DFT results

transition-state theory on r²SCAN+rVV10 gives the reaction Si-C + H2O → Si-OH + H-C of one molecule with one Si-C bond in hydrogenated amorphous silicon carbonitride (SiCN:H) with 39% H (modelled as Si36N22C28H54) (at one 1.92 Å bond picked for a low transition state, with the attacked Si bonded to 2 N and 2 C, and the leaving C to 1 H and 3 Si at angles of 93°, 102° and 146° to the bond) (remark: not checked against measurements; the glass is a bond-switching model; no tunnelling or back reaction) a log10 of the prefactor in s⁻¹ (including the zero-point term, 900 °C) of 10.4.
RPBE on rescaled PBEsol geometries predicts that a free-standing 1.25 nm diameter [100] nanowire of Pt (Fm-3m) (32 atoms per repeat) has a density of states at the Fermi level of 2.61 states/(eV atom).
hybrid DFT (HSE06) gives P on the Si site neighboring H in an interstitial position in α-quartz SiO2 (P3_221) (charge -1, spin 1/2, about C1 symmetry, nucleus: Si with 4 O at 1.59 to 1.63 Å, 2.96 Å from the atom with the most spin) (remark: this charge is never the stable one) a net spin on the atom (in its Voronoi cell) of 0.002 electrons, a net s spin on the atom (in its PAW sphere) of -0.001 electrons and a net p spin on the atom (in its PAW sphere) of -0.001 electrons.
ωB97M-V//ωB97X-D3(BJ) gives gaseous Mo(NtBu)2(OH)2 (name: bis(tert-butylimido)dihydroxomolybdenum) (remark: not checked against measurements) a vertical ionization energy of 8.55 eV, an adiabatic ionization energy of 7.63 eV, an adiabatic electron affinity of 0.86 eV and an anion vertical detachment energy of 1.98 eV.